Calculated properties

1. α-cristobalite SiO2(101) surface with 4.9 single silanol groups per nm², O atom (in a molecule with no bond to the surface; bonded to H and S; donating an H bond to O) of intact adsorbed MeSO3H, coverage 0.61 per nm²: r2SCAN ΔSCF on r2SCAN+rVV10 geometries (remark: its lab check passed, but had no case like this) O 1s BE (vs. E_vac of the adsorbate-free surface, one-point calibration to experiment) 539.18 eV, O 1s core-level shift with respect to the substrate line 1.21 eV, initial-state O 1s chemical shift referenced to the substrate signal 0.91 eV, relaxation contribution to the O 1s chemical shift with respect to the substrate peak 0.30 eV
2. bare monoclinic-phase HfO2 (-111) substrate, surface O atom (bonded to 2 Hf, and to Zr of the adsorbate; level with the adsorbate-free surface's top heavy atom) beside intact adsorbed ZrCl4, coverage 0.76 per nm²: HSE06 ΔSCF on r2SCAN+rVV10 geometries (remark: its lab check passed, but had no case like this; partly dissociated, with a bond stretched by over 18%) O 1s BE (vs. E_vac of the adsorbate-free surface, one-point calibration to experiment) 535.64 eV, O 1s core-level shift with respect to the substrate line 0.16 eV
3. clean (0001)-oriented α-Al2O3 surface, surface O atom (bonded to 2 Al, and to B of the adsorbate; 0.4 Å above the adsorbate-free surface's top heavy atom) beside intact adsorbed BCl3, coverage 0.73 per nm²: HSE06 ΔSCF on r2SCAN+rVV10 geometries (remark: its lab check passed, but had no case like this; at best metastable, as a reacted form is lower; a bond of the surface opens) O 1s BE (vs. E_vac of the adsorbate-free surface, one-point calibration to experiment) 537.45 eV, O 1s core-level shift with respect to the substrate line 2.22 eV